PBEsol on r2SCAN geometries gives an In_N center in tetragonal Nb4N3 [#139] (the lowest of the inequivalent sites) (remark: not checked against measurements) a solution energy of In relative to bulk In and N2 of 10.12 eV.
DFT-r2SCAN predicts that a Na_Si center in orthorhombic ZrSi2 (zirconium disilicide) [#63] (the lowest of the inequivalent sites, rich limits set by the pure elements or spontaneous vacancies, ignoring other compounds) (remark: not checked against measurements) has a solution energy of Na under Zr-rich conditions, relative to bulk Na of 0.94 eV and a solution energy of Na under Si-rich conditions, relative to bulk Na of 1.73 eV.
HSE06 on r2SCAN geometries predicts that an extra Al atom in amorphous As2Se3 (charge +1, Fermi level at mid-gap, mean over cells' lowest sites) (remark: not checked against measurements; a learned potential made the glass; the guest binds to a flaw of the glass in some cells) has an E_sol (ref. free Al atom) of -4.99 eV.
RPBE on r2SCAN geometries predicts that a single interstitial B atom in a-Ru37Ta37N26 (relaxed from the largest voids, mean over sites) (remark: not checked against measurements; a learned potential made the glass) has a solution energy referenced to bulk B of 0.18 eV.
PBEsol on r2SCAN geometries gives a Ru_Al center in cubic AlOs [#221] (rich limits set by the pure elements or spontaneous vacancies, ignoring other compounds) (remark: not checked against measurements) a solution energy of Ru under Os-rich conditions, relative to bulk Ru of 1.31 eV and a solution energy of Ru under Al-rich conditions, relative to bulk Ru of 2.02 eV.
optB86b-vdW on r2SCAN geometries gives In on Si's site in Pd2Si [P-62m] (the lowest of the inequivalent sites, rich limits set by the pure elements or spontaneous vacancies, ignoring other compounds) (remark: not checked against measurements) a solution energy of In under Pd-rich conditions, relative to bulk In of -1.40 eV and a solution energy of In under Si-rich conditions, relative to bulk In of 0.62 eV.
RPBE on rescaled r2SCAN geometries gives N trapped at a vacancy of O in tetragonal RuO2 (ruthenium dioxide) [#136] (N next to 3 Ru, including the vacancy's formation, N taken from N2 gas, removed O referred to the pure element) (remark: not checked against measurements; run without spin, though r2SCAN would give the crystal moments) a heat of solution without zero-point correction of 2.28 eV and a solution energy with zero-point vibrational energy (ZPVE) evaluated at the r2SCAN level of 2.30 eV.
PBEsol on rescaled r2SCAN geometries predicts that S trapped at a vacancy of C in cubic TiC (titanium carbide) [#225] (S next to 6 Ti, including the vacancy's formation, S taken from H2S with release of H2, removed C referred to the pure element) (remark: not checked against measurements) has a heat of solution without zero-point correction of -0.15 eV and a solution energy with zero-point vibrational energy (ZPVE) evaluated at the r2SCAN level of -0.21 eV.
DD-PBE0 on r2SCAN geometries gives a single interstitial Co atom in a-TeO2 (charge +2, Fermi level at mid-gap, mean over cells' lowest sites) (remark: not checked against measurements; a learned potential made the glass) an E_sol (ref. free Co atom) of -4.81 eV.
r2SCAN+rVV10 gives one Ar atom in non-crystalline Y2Si2O7 (at one cell's lowest site, centred 2.46 Å from the nearest atom of the undisturbed glass, closest contact Ar to O 2.72 Å) (remark: not checked against measurements; a learned potential made the glass; bonds of the glass change) a solution energy (relative to the free gas, negative if bound) of 0.70 eV and a solution-energy zero-point correction ΔE_ZPE of 0.03 eV.
DFT-r2SCAN gives an extra Ti atom in silicon-rich hydrogenated amorphous silicon nitride (SiN:H) with 13% H (charge +2, Fermi level at mid-gap, mean over cells' lowest sites) (remark: not checked against measurements; the glass is a bond-switching model) a solution energy referenced to bulk Ti of 1.56 eV and an E_sol (ref. free Ti atom) of -3.08 eV.
RPBE on r2SCAN geometries predicts that an Os_i center in cubic Mo3Si (trimolybdenum silicide) [#223] (remark: not checked against measurements; a lower, disordered structure isn't counted; it pushes an atom of Si off its site) has a solution energy of Os relative to bulk Os of 6.45 eV.
optB86b-vdW on r2SCAN geometries predicts that a Ti_Nb center in hexagonal NbSi2 (niobium disilicide) [#180] (remark: not checked against measurements) has a Ti impurity formation energy, referenced to bulk Ti and bulk Nb of -0.11 eV.
PBEsol on r2SCAN geometries predicts that Hf on Ni's site in NiSi2 [Fm-3m] (remark: not checked against measurements) has a Hf impurity formation energy, referenced to bulk Hf and bulk Ni of 3.40 eV.
r2SCAN+rVV10 on rescaled r2SCAN geometries gives C trapped at a vacancy of Ru in tetragonal Al3Ru2 [#139] (C next to 4 Ru and 1 Al, one Al atom moved from its own site to a site of Ru, including the vacancy's formation, C taken from CH4 with release of H2, removed Ru referred to the pure element) (remark: not checked against measurements) a heat of solution without zero-point correction of 5.07 eV and a solution energy with zero-point vibrational energy (ZPVE) evaluated at the r2SCAN level of 4.50 eV.
RPBE on r2SCAN geometries gives a bismuth-for-aluminum substitution in cubic Mo₃Al [Pm-3n] (remark: not checked against measurements) a Bi impurity formation energy, referenced to bulk Bi and bulk Al of 2.95 eV.
DFT-r2SCAN gives a single interstitial Pd atom in a-TiN (relaxed from the largest voids, mean over sites) (remark: not checked against measurements; a learned potential made the glass; the glass settled further at some sites) a solution energy referenced to bulk Pd of 0.12 eV.
DFT-r2SCAN gives one Ag atom inserted into an a-C:H network containing 36% hydrogen (charge 0, mean over cells' lowest sites) (remark: not checked against measurements; the glass is a bond-switching model; charge or spin leaves the guest in some cells) a solution energy referenced to bulk Ag of 2.10 eV and an E_sol (ref. free Ag atom) of -0.78 eV.
PBEsol on r2SCAN geometries gives a Cd_C center in hexagonal Ti3SiC2 (titanium silicon carbide) [#194] (remark: not checked against measurements) a Cd impurity formation energy, referenced to bulk Cd and diamond of 7.21 eV.
DFT-r2SCAN gives a Sb_Sc center in cubic AlSc [#221] (remark: not checked against measurements; may not be converged with the cell's size) a Sb impurity formation energy, referenced to bulk Sb and bulk Sc of 2.03 eV.
PBEsol on r2SCAN geometries gives a Ta_i center in orthorhombic RhSi (rhodium silicide) [#62] (remark: not checked against measurements; it pushes an atom of Rh off its site) a solution energy of Ta relative to bulk Ta of 3.93 eV.
DD-PBE0 on r2SCAN geometries gives an Sn-atom interstitial in amorphous SiCN:H film material with hydrogen concentration of 21 at.% (charge +1, Fermi level at mid-gap, mean over cells' lowest sites) (remark: not checked against measurements; the glass is a bond-switching model; the guest binds to a flaw of the glass in some cells; the glass settled further in some cells; charge or spin leaves the guest in some cells) an E_sol (ref. free Sn atom) of -0.50 eV.
r2SCAN on r2SCAN+rVV10 geometries gives one H2O molecule in non-crystalline GeSe (at one cell's lowest site, centred 3.1 Å from the nearest atom of the undisturbed glass, closest contact O to Ge 3.01 Å) (remark: not checked against measurements; a learned potential made the glass) a solution energy (relative to the free gas, negative if bound) of -0.47 eV.
optB86b-vdW on r2SCAN geometries predicts that a Ta_Si center in orthorhombic TiSi (titanium monosilicide) [#62] (remark: not checked against measurements) has a Ta impurity formation energy, referenced to bulk Ta and bulk Si of 3.36 eV.